HfSe$_6$Sn$_2$ in R$\bar{3}$, No. 148, +3.6% uniaxial strain along [11-20] by r²SCAN+D3(BJ) -> unit-cell parameter a 6.628 Å, cell parameter along the c axis 18.61 Å, density 6.130 g/cm³, average nearest-neighbor distance ⟨d$_{NN}$⟩ 2.697 Å, shortest Hf–neighbor distance in the first coordination shell 2.693 Å, d$_{max}$ from Hf to its first coordination shell 2.743 Å
W2GaC in P63/mmc, at 4.5 GPa by r2SCAN -> unit-cell parameter a 3.030 Å, cell parameter along the c axis 13.06 Å, density 14.37 g/cm³, average nearest-neighbor distance ⟨d$_{NN}$⟩ 2.264 Å, shortest C–neighbor distance in the first coordination shell 2.112 Å, d$_{max}$ from C to its first coordination shell 2.112 Å
Co$_2$GaHf in P4/mmm, No. 123, -3% biaxial strain in the (001) plane by r2SCAN -> unit-cell parameter a 3.909 Å, cell parameter along the c axis 3.406 Å, density 11.68 g/cm³, average nearest-neighbor distance ⟨d$_{NN}$⟩ 2.592 Å, shortest Ga–neighbor distance in the first coordination shell 2.592 Å, d$_{max}$ from Ga to its first coordination shell 2.764 Å
Li$_3$Tl in Fm$\bar{3}$m, No. 225 by r2SCAN -> unit-cell parameter a 6.641 Å, density 5.107 g/cm³, average nearest-neighbor distance ⟨d$_{NN}$⟩ 2.876 Å, shortest Li–neighbor distance in the first coordination shell 2.876 Å, d$_{max}$ from Li to its first coordination shell 2.876 Å; vs measured: a = 6.671 Å (Fe3Al type (D0_3))
Ca2Au2AsSb in P3m1 by PBEsol -> unit-cell parameter a 4.519 Å, cell parameter along the c axis 7.719 Å, density 8.158 g/cm³, average nearest-neighbor distance ⟨d$_{NN}$⟩ 2.797 Å
AlGaMgSSeTe$_2$ in P1, No. 1, +1% biaxial strain in the (010) plane by r2SCAN -> unit-cell parameter a 5.980 Å, b lattice parameter 5.942 Å, cell parameter along the c axis 6.918 Å, density 4.042 g/cm³, average nearest-neighbor distance ⟨d$_{NN}$⟩ 2.432 Å, d$_{max}$ from Ga to its first coordination shell 2.621 Å
BaO$_{10}$Si$_2$Sr$_5$ in Fmm2, No. 42, -2.4% biaxial strain in the (001) plane by r2SCAN -> unit-cell parameter a 9.589 Å, b lattice parameter 10.59 Å, cell parameter along the c axis 10.19 Å, density 5.083 g/cm³, average nearest-neighbor distance ⟨d$_{NN}$⟩ 2.017 Å, shortest Si–neighbor distance in the first coordination shell 1.624 Å
CuV$_2$ in P2$_1$/m, No. 11 by r2SCAN -> unit-cell parameter a 2.444 Å, b lattice parameter 4.262 Å, cell parameter along the c axis 7.275 Å, density 7.267 g/cm³, average nearest-neighbor distance ⟨d$_{NN}$⟩ 2.444 Å, lattice angle β of the conventional cell 93.94 deg
Ti4Fe in I4/m, +0.8% biaxial strain in the (001) plane by r2SCAN -> unit-cell parameter a 7.205 Å, cell parameter along the c axis 2.984 Å, density 5.302 g/cm³, average nearest-neighbor distance ⟨d$_{NN}$⟩ 2.556 Å, shortest Ti–neighbor distance in the first coordination shell 2.556 Å, d$_{max}$ from Ti to its first coordination shell 2.984 Å
Cu2InGaSe2Te2 in C2, +1.5% biaxial strain in the (001) plane by r2SCAN -> unit-cell parameter a 8.506 Å, b lattice parameter 11.98 Å, cell parameter along the c axis 5.941 Å, density 5.687 g/cm³, average nearest-neighbor distance ⟨d$_{NN}$⟩ 2.514 Å, shortest Se–neighbor distance in the first coordination shell 2.435 Å
Ca$_2$MgO$_3$ in Immm, No. 71, at 3 GPa by r2SCAN -> unit-cell parameter a 3.213 Å, b lattice parameter 4.638 Å, cell parameter along the c axis 9.724 Å, density 3.494 g/cm³, average nearest-neighbor distance ⟨d$_{NN}$⟩ 2.227 Å, shortest O–neighbor distance in the first coordination shell 2.177 Å
C$_6$Si$_5$Sn in P3m1, No. 156 by r2SCAN -> unit-cell parameter a 3.159 Å, cell parameter along the c axis 15.59 Å, density 4.082 g/cm³, average nearest-neighbor distance ⟨d$_{NN}$⟩ 1.896 Å